Simulation summary

The Ga-Ga pair (Ga_{In}–Ga_{In}) in c-In2O3 (charge +1, spin 1/2, on the In site with 6 O at a mean 2.18 Å and the In site with 6 O at a mean 2.19 Å, about C1 symmetry, nucleus: In with 6 O at 2.13 to 2.27 Å, 4.78 Å from the atom with the most spin) was studied in HSE06 (remark: the isotropic part lacks core polarization), where its smallest-magnitude principal value of the ¹¹⁵In hyperfine tensor equals -32.6 MHz, its indium-115 hyperfine tensor eigenvalue with the second-largest absolute value equals -37.0 MHz and its A(¹¹⁵In) principal value (largest in magnitude) equals -37.2 MHz. The W-Mg pair (W_{In}–Mg_{Zn}) in indium gallium zinc oxide InGaZnO4 (P2/m) (Ga and Zn ordered in rows, charge +1, spin 1, on the In site with 6 O at a mean 2.19 Å, about C1 symmetry, nucleus: In with 6 O at 2.14 to 2.24 Å, 3.34 Å from the atom with the most spin, mean of 2 alike) was studied in HSE06 (remark: sensitive to the k-mesh; the isotropic part lacks core polarization), where its smallest-magnitude principal value of the ¹¹⁵In hyperfine tensor equals 232 MHz, its indium-115 hyperfine tensor eigenvalue with the second-largest absolute value equals 233 MHz and its A(¹¹⁵In) principal value (largest in magnitude) equals 241 MHz.